{"compound": "Cu₂ZnSiSe₄", "space_group": "Pmn2₁", "system": "In_Si, 1 out of 4", "method": "r2SCAN+rVV10", "substitution energy E_sub [eV]": -0.10}
{"compound": "NiV₂S₄", "space_group": "P1̄", "system": "Ti_V, 1 out of 10", "method": "DFT-r2SCAN", "substitution energy E_sub [eV]": -1.05}
{"compound": "YAlGeO₅", "space_group": "Pbam", "system": "In_Al, 1 out of 4", "method": "DFT-r2SCAN", "remark": "doubtful", "substitution energy E_sub [eV]": 5.14}
{"compound": "wurtzite InN", "system": "Bi_In, 1 out of 18", "method": "DFT-PBEsol", "substitution energy E_sub [eV]": 1.87}
{"compound": "BaNb₇O₉", "space_group": "P4/mmm", "system": "Zn_Nb (site 3 of 3), 1 out of 14", "method": "MACE-MPA-0 (machine-learned potential)", "substitution energy E_sub [eV]": 2.39}
{"compound": "CsZn4P3", "space_group": "P4/mmm", "system": "Ge substituting for P (8-fold site), 1 in 12", "method": "DFT-HSE06", "remark": "doubtful: it includes the strain energy of another functional's geometry", "substitution energy E_sub [eV]": 1.37}
{"compound": "GeGa₄Se₇", "space_group": "Pc", "system": "Sb_Se (site 2 of 7), 1 out of 28", "method": "SevenNet-l3i5 (machine-learned potential)", "substitution energy E_sub [eV]": 1.24}
{"compound": "pyrite-type PtN₂", "system": "Pb_Pt, 1 out of 16", "method": "DFT-r2SCAN", "substitution energy E_sub [eV]": 2.94}
{"compound": "Cu₂CoSiO₅", "space_group": "C2/m", "system": "In_Co, 1 out of 4", "method": "DFT-r2SCAN", "substitution energy E_sub [eV]": -0.84}
{"compound": "ordered In₀.₆₂₅Al₀.₃₇₅P₀.₈₇₅As₀.₁₂₅", "space_group": "R3m", "system": "Sb_P (site 6 of 7), 1 out of 28", "method": "DFT-PBEsol", "substitution energy E_sub [eV]": 0.88}
{"compound": "beta-GaN", "system": "Cd_Ga, 1 out of 16", "method": "DFT-HSE06", "remark": "doubtful: it includes the strain energy of another functional's geometry", "substitution energy E_sub [eV]": 4.71}
{"compound": "calcium titanate-type MgAl₂O₄", "system": "Re_Mg, 1 out of 6", "method": "r2SCAN+D3(BJ)", "remark": "doubtful: it includes the strain energy of another functional's geometry", "substitution energy E_sub [eV]": 9.39}